DFT results

Calculations on an ultrathin sheet of InSb2Se4Br (space group C2/m) (1 layer thick) with DFT (LDA) yield an ionization energy of 5.82 eV.
Calculations on a neutral vacancy on the nitrogen sublattice (V(N)) (next to 4 Hf and 2 Ti) in TiHfCN (space group I-4m2) (32-atom simulation cell) with DFT (r2SCAN) yield an average nearest-neighbor outward relaxation at the defect site of 0.052 Å and a maximum atomic displacement in the host lattice of 0.056 Å.
Calculations on the (111) surface of bcc Fe (space group Im-3m) (14.6 Å film) with DFT-PBE (remark: doubtful: it includes the strain energy of another functional's geometry) yield a surface energy σ of 2.81 J m-2. As measured, Fe (Im-3m) has a mean surface energy of 2.17 J/m².
With DFT (LDA), we obtain for arsenic substituting for sulfur (As(S)) in Cd3SeS2 (space group Imm2) (1 in every 10 substituted) (remark: doubtful) a cell spin magnetic moment of 0.178 μB and a largest atomic spin magnetic moment of 0.031 μB.
With r2SCAN+D3(BJ), we obtain for BiSbSe2Te (space group R3m) an electron effective mass m* of 0.14 m₀.
Calculations on a neutral aluminum-on-antimony antisite (Al(Sb)) in Al2PSb (space group P-4m2) (32-atom simulation cell) with DFT (LDA) (remark: doubtful: the moment doesn't fit the electron count, so bands are partly filled on this k-mesh) yield a cell spin magnetic moment of 1.297 μB and a largest atomic spin magnetic moment of 0.356 μB.
With DFT (LDA), we obtain for zirconium substituting for tin (Zr(Sn)) in Hf2SnSiO8 (space group I-4m2) (1 in every 4 substituted) a substitution energy E_sub of -4.98 eV.
With DFT (LDA), we obtain for the barium tellurite(001) surface (space group P21/m) (t_film = 6.8 Å) an electron affinity (EA) of 1.71 eV.
With DFT-PBEsol, we obtain for a neutral vacancy on the tin sublattice (V(Sn)) in SnGe3 (space group Fmm2) (32-atom cell, Sn-rich growth conditions) a formation energy of 2.26 eV.
Calculations on NbWSSe3 (space group Pmm2) with r2SCAN+rVV10 yield a unit-cell parameter a of 3.356 Å, a lattice parameter b of 12.79 Å and a lattice parameter c of 5.808 Å.
Calculations on the lead zirconate titanate 50/50(010) surface (space group Amm2) (t_film = 8.0 Å) with DFT-PBEsol yield a calculated bandgap energy of 2.69 eV.
Calculations on a sheet of InGaSe2 (space group R3m) (2 layers) with PBE0@PBE yield a calculated bandgap energy of 2.38 eV.